First-principles data

At the HISS level, a (100)-oriented film of TiPd₂Sn (~8 Å slab cut parallel to the {110} planes of the tetragonal parent structure) shows a DOS near E_F (about ±0.2 eV) of 0.670 states/eV per atom.